At the r2SCAN with HSE06 band edges level, aluminum incorporated on the magnesium sublattice in Mg2GeO4 [Imma] (Wyckoff position 4c at (0.25, 0.25, 0.25), growth conditions giving the defect its lowest formation energy) (remark: further charges may be stable) shows a formation energy with Fermi level in mid gap of -1.01 eV. At the r2SCAN with HSE06 band edges level, nitrogen incorporated on the oxygen sublattice in K2SrP4O12 [I-4] (Wyckoff position 8g (0.05, 0.8, 0.57), chemical potential limit giving the lowest defect formation energy) shows a formation energy with Fermi level in mid gap of 1.23 eV. According to r2SCAN with HSE06 band edges, germanium incorporated on the silicon sublattice in orthorhombic Ru2Si3 (8d site (0.13, 0.4, 0.4), growth conditions most favorable to the defect) has a formation energy with Fermi level in mid gap of -0.01 eV. According to r2SCAN+rVV10 with HSE06 band edges, bromine incorporated on the selenium sublattice in In2TeSe4 [I4/m] (at the defect's most favorable μ limit) has a formation energy with Fermi level in mid gap of 1.01 eV. According to r2SCAN with HSE06 band edges, Sb on Sn's site in La2SnS5 [Pbam] (in the growth that favours it most) has a formation energy with Fermi level in mid gap of 0.09 eV. According to r2SCAN+rVV10 with HSE06 band edges, tin incorporated on the indium sublattice in CdInPS [R3m] (at the defect's most favorable μ limit) has a formation energy with Fermi level in mid gap of -0.14 eV. At the r2SCAN with HSE06 band edges level, F on O's site in SbP5O14 [Pnma] (site 4c at 0.47 0.25 0.17, in the growth that favours it most) (remark: further charges may be stable) shows a formation energy with Fermi level in mid gap of 0.44 eV. At the r2SCAN with HSE06 band edges level, praseodymium incorporated on the zinc sublattice in defect chalcopyrite ZnGa2Se4 (at the defect's most favorable μ limit) shows a formation energy with Fermi level in mid gap of 1.75 eV.